Simulation summary

With EAM (force field), we obtain for Co1 Ni1 Pt1 (space group P3m1) a G_VRH of 57.78 GPa, an E_Hill of 157.2 GPa, a c11 of 288.2 GPa, a c12 of 155.9 GPa, a c13 of 129.4 GPa and a c33 of 280.6 GPa.
With revPBE, we obtain for BaIn4Si3 (space group P4/mmm) a cell volume per atom of 27 Å³ per atom.
Calculations on Sb2 Se2 Te1 (space group R3m) with PBE+D2 (remark: doubtful: it includes the strain energy of another functional's geometry) yield a ΔH_f of -0.2 eV atom⁻¹.
With PET-OMat-S+D3(BJ) (machine-learned potential), we obtain for WMoS3Se (space group P3m1) (+0.8% biaxial strain in the (0001) plane) a strain-induced change in total energy of 1.839 meV/atom and a ⟨σ_∥⟩ (tension positive) of 2.007 GPa.